Calculations on Ti2PtAl3 (Cmmm) with r²SCAN yield a density of states within about 0.2 eV of the Fermi level of 0.613 states/eV per atom.

With r²SCAN, we obtain for a Mo substitutional on Ti (13-fold site) in IrTi4Zr (C2/m) (1 in 24) a substitution energy of 0.0 eV.

Calculations on a neutral Te-on-Se antisite defect (site 2 of 3) in Ga2In2Se3Te (Cm) (48-atom cell, from the pure elements) with r²SCAN (remark: doubtful: it includes the strain energy of another functional's geometry) yield a formation energy of 0.7 eV.

Calculations on Au substituting for Hg in HgS (P42/mnm) (1 in 16) with r²SCAN yield a substitution energy of 1.3 eV.

With GGA-PBEsol, we obtain for Al8Mo2Ti (Cm) a density of states within about 0.4 eV of the Fermi level of 0.449 states/eV per atom.

With r2SCAN+rVV10, we obtain for the (10-10) surface of MgZrAl (P-62m) (13.6 Å film) (remark: doubtful: it includes the strain energy of another functional's geometry) a surface energy of 1.8 J/m².

With r²SCAN, we obtain for H substituting for O in Ba2SrSeO6 (Fm-3m) (1 in 24) a lattice constant a of 8.408 Å, a mean distance from the doped site to its nearest neighbour of 1.958 Å and a change in volume per atom of 1.076 %.

With HSE, we obtain for TiGeO4 (001) (P21/c) (9.8 Å film) a calculated band gap of 3.6 eV.

Calculations on an Ag substitutional on Sn in 4H-tin disulfide (P63mc) (1 in 8) with r2SCAN+D3(BJ) yield a lattice constant a of 3.650 Å, a lattice constant c of 11.80 Å, a mean distance from the doped site to its 6 nearest neighbours of 2.527 Å and a change in volume per atom of -1.479 %.

Calculations on ZnLu2O4 (C2/m) with PBE0-1/3 yield a calculated widest gap near the Fermi level of 5.931 eV and a calculated gap between filled and empty levels of 5.931 eV.

Calculations on a sheet of NbS2H (R3m) (4 layers) with HSE06+D3 yield a calculated band gap of 2.6 eV.

Calculations on In3Te (11-20) (R-3m) (8.2 Å film) with r²SCAN yield a mean distance to the nearest neighbour of 3.014 Å, a distance between the film's outermost nuclei of 6.828 Å and a shortest distance between two atoms of 2.951 Å.